HSE06 ΔSCF on r2SCAN+rVV10 geometries predicts that a surface Al atom (bonded to 3 O, and to Cl of the adsorbate; 0.3 Å below the adsorbate-free surface's top heavy atom) beside intact adsorbed SiH2Cl2 on bare amorphous Al2O3 (coverage 0.90 per nm²) (remark: its lab check passed, but had no case like this; one small patch, and a learned potential made the glass; at best metastable, as a reacted form is lower) has an Al 2p3/2 binding energy shift relative to the substrate peak of -0.29 eV.